Calculated properties

1. Si2Cl6 adsorbed on Ir(111)-(2×2)-O with 0.25 ML O in fcc hollows, undissociated, 0.98 molecules/nm²: r²SCAN+rVV10 (remark: at best metastable, as a reacted form is lower in r2SCAN+rVV10) shortest Cl-Ir bond length between adsorbate and surface 2.71 Å, largest change in Si-Cl bond length on adsorption 0.053 Å, largest adsorption-induced change in Si-Si bond length 0.041 Å